hafnium zirconate (HfZrO4) (Pc), Mg(Hf)-Sr(Hf) complex, polar orthorhombic phase, Hf and Zr in alternate (001) planes, charge -1, spin 1/2, about C1 symmetry, nucleus: Sr with 7 O at 2.32 to 2.49 Å, part of the defect, 3.2 Å from the atom with the most spin | DD-PBE0 on HSE06 geometries (remark: this charge is never the stable one; the isotropic part lacks core polarization) | isotropic ⁸⁷Sr hyperfine coupling a: -9.28 MHz | axial ⁸⁷Sr hyperfine coupling b (A∥ = a + 2b): -3.48 MHz